r²SCAN shifted to the HSE06 gap gives BaHI3O9 (space group #14) a long-wavelength index of refraction of 1.96, an electronic contribution to the dielectric constant of 3.86, a RI at 589 nm of 2.02, a double refraction at long wavelengths of 0.052, a birefringence value (Δn) at λ = 589 nm of 0.061 and an Abbe number of 26.
DFT-r2SCAN gives Rb2Ge4O7 (space group #164) an energy separation ΔE to the next valence band of 0.31 eV.
DFT-r2SCAN predicts that Li2CePaSe4 (space group #10) has a N_5d(EF) of Ce in states/(eV·Ce atom) of 0.17, a N_4f(EF) of Ce in states/(eV·Ce atom) of 0.29, a N_6d(EF) of Pa in states/(eV·Pa atom) of 0.36, a N_5f(EF) of Pa in states/(eV·Pa atom) of 1.09 and a N_4p(EF) of Se in states/(eV·Se atom) of 0.027.
r²SCAN+rVV10 predicts that C8H10O4 (space group #2) has an energy separation ΔE to the next valence band of 0.53 eV.
r²SCAN+U gives Ga2AlCrO6 (space group #146) a C11 of 426 GPa, a C12 of 174 GPa, a C13 of 143 GPa, a C33 of 389 GPa, a C44 of 116 GPa and a C14 of 11.1 GPa.
DFT-r2SCAN gives ordered NbGa1.5Al1.5 (space group #115) a N_4d(EF) of Nb in states/(eV·Nb atom) of 0.49, a N_4s(EF) of Ga in states/(eV·Ga atom) of 0.001, a N_4p(EF) of Ga in states/(eV·Ga atom) of 0.033 and a N_3p(EF) of Al in states/(eV·Al atom) of 0.021.
DFT-r2SCAN predicts that Pd8GaAl2 (space group C2/m) has a magnitude of the Al quadrupole coupling constant of 4.16 MHz and a highest-frequency Al NQR line of 1.14 MHz.
r²SCAN+rVV10 gives Sr2Mg2Sb3 (space group C2/m) a ∂Eg/∂p of -5.1 meV/GPa, a calculated change in band gap per unit volumetric strain of 0.20 eV, a calculated change in the smallest direct energy gap per unit volumetric strain of 0.28 eV and a bulk modulus of elasticity of 39.9 GPa.